Formula  Symmetry  Functional  Remark  Bulk modulus [GPa]
Se5S3  No. 1  DFT (LDA)  doubtful: it relaxed to a cell whose proportions differ from the given one's by over 8%  20
ScHfAu4  No. 123  PET-MAD-S 1.6 (machine-learned potential)  -  131